| formula | space group | method | result |
|---|---|---|---|
| BaSr3Hg4In4 | Pm | r2SCAN | formation energy per atom -0.59 eV per atom |
| Sr3ZnGe3Si2 | P-62m | MACE-MPA-0 (machine-learned potential) | polycrystalline shear modulus in the Voigt-Reuss-Hill approximation 17.68 GPa; modulus of elasticity (Hill average) 46.66 GPa; stiffness matrix element C11 62.73 GPa; stiffness matrix element C12 42.26 GPa; stiffness matrix element C13 23.59 GPa; stiffness matrix element C33 83.24 GPa |